an O vacancy in amorphous In2O3, 180-atom sample no. 5 by DD-PBE0 (remark: a learned potential made the glass; not checked against measurements) -> depth of the thermodynamic transition level ε(+2/0) below the CBM, using the most stable site for each charge -0.47 eV
O_i defect in amorphous In-Ga-Zn oxide, cation ratio In:Ga:Zn = 2:3:1, site average by r²SCAN (remark: a learned potential made the glass; not checked against measurements, and a related check on crystals missed; the RPA puts such levels lower in energy) -> charge-state transition level (0/-2) under the CBM 0.95 eV
O interstitial in amorphous InGaZnO<sub>4</sub> (cooling rate 270 K/ps), at a site where it rests at charge 0 as a peroxide ion, with O bonded to In at 2.16 Å, In at 2.19 Å, Zn at 2.37 Å, and O bonded to Zn at 1.96 Å, Zn at 2.06 Å by r²SCAN (remark: a learned potential made the glass; not checked against measurements, and a related check on crystals missed; the RPA puts such levels lower in energy; one site in one model) -> charge-state transition level (0/-2) under the CBM 0.76 eV
N_O in amorphous In-Ga-Zn-O (In:Ga:Zn = 2:2:1), O site with Ga–O = 1.84 Å, Zn–O = 2.02 Å and In–O = 2.09 Å before defect formation by HISS (remark: a learned potential made the glass; not checked against measurements, and a related check on crystals missed; a single hole may be bound too weakly; one site in one model) -> charge-state transition level (+1/0) under the CBM 1.54 eV, charge-state transition level (0/-1) under the CBM 0.55 eV, charge-state transition level (+1/0) referenced to the VBM 1.85 eV, charge-state transition level (0/-1) referenced to the VBM 2.84 eV
interstitial O<sub>2</sub> molecule in a-InGaO with In:Ga = 2:1, site bordering a void, molecular O<sub>2</sub> with S = 1 for q = 0, O–In bond length 2.62 Å, other O without metal bonds by HISS (remark: a learned potential made the glass; not checked against measurements, and a related check on crystals missed; one site in one model) -> charge-state transition level (0/-2) under the CBM 0.83 eV, charge-state transition level (0/-1) under the CBM 1.03 eV, charge-state transition level (-1/-2) under the CBM 0.63 eV
H_i defect in amorphous In-Ga-Zn oxide, cation ratio In:Ga:Zn = 4:1:1, averaged over samples by HSE (remark: a learned potential made the glass; not checked against measurements; the RPA puts such levels lower in energy; some of its traps are shallow in r2SCAN, and may ionise in a larger cell) -> depth of the thermodynamic transition level ε(+1/-1) below the CBM, using the most stable site for each charge -0.81 eV
interstitial O<sub>2</sub> in a-InGaZnO with In:Ga:Zn = 2:1:1, site bordering a void, molecular O<sub>2</sub> with S = 1 for q = 0, O–In bond length 2.43 Å, other O without metal bonds by DD-PBE0 (remark: a learned potential made the glass; not checked against measurements, and a related check on crystals missed; one site in one model) -> charge-state transition level (0/-2) under the CBM 0.91 eV, charge-state transition level (0/-1) under the CBM 1.21 eV, charge-state transition level (-1/-2) under the CBM 0.61 eV
interstitial O<sub>2</sub> molecule in a-GaZnO with Ga:Zn = 1:1, site beside a cavity, triplet O<sub>2</sub> when q = 0, no metal–O bond at either end by HSE (remark: a learned potential made the glass; not checked against measurements, and a related check on crystals missed; one site in one model; includes a lasting rearrangement of the glass) -> charge-state transition level (0/-2) under the CBM 1.07 eV, charge-state transition level (-1/-2) under the CBM 1.45 eV
interstitial O<sub>2</sub> in a-InGaZnO with In:Ga:Zn = 1:1:4, site beside a cavity, triplet O<sub>2</sub> when q = 0, no metal–O bond at either end by DD-PBE0 (remark: a learned potential made the glass; not checked against measurements, and a related check on crystals missed; one site in one model) -> charge-state transition level (0/-2) under the CBM 0.92 eV, charge-state transition level (0/-1) under the CBM 1.18 eV, charge-state transition level (-1/-2) under the CBM 0.65 eV
amorphous indium gallium oxide (In:Ga = 3:1 in atomic ratio) with interstitial hydrogen, 180-atom cell, configuration 4 by HISS (remark: a learned potential made the glass; not checked against measurements) -> energy below the CB edge at which the formation energies of the most stable +1 site and the most stable -1 site cross (hydride only for charge -1) -0.69 eV, depth of the thermodynamic transition level ε(+1/-1) below the CBM, using the most stable site for each charge -0.57 eV
F_O in amorphous In-Ga-Zn-O (In:Ga:Zn = 3:2:1), mean for 3 sites with 2 indium and 2 gallium next to the oxygen being replaced by HSE (remark: a learned potential made the glass; not checked against measurements; some of its traps are shallow in r2SCAN, and may ionise in a larger cell) -> charge-state transition level (+1/-1) under the CBM -0.74 eV
amorphous indium gallium oxide (In:Ga = 1:1 in atomic ratio) with interstitial hydrogen, 180-atom cell, configuration 5 by r²SCAN (remark: a learned potential made the glass; not checked against measurements; the RPA puts such levels lower in energy; the trap may ionise in a larger cell) -> depth of the thermodynamic transition level ε(+1/-1) below the CBM, using the most stable site for each charge -0.83 eV